Simulation summary

Q: What does WC give for wurtzite cadmium telluride (P63mc)?
A: The harmonic mean of the directional hole effective masses is 0.163 m0.
Measurements on CdTe (zincblende, F-43m) find a hole mass of 0.75 m_e.